[hybrid DFT (HSE06)] Na2Ca3US6 (C2/m): calculated energy band gap = 2.79 eV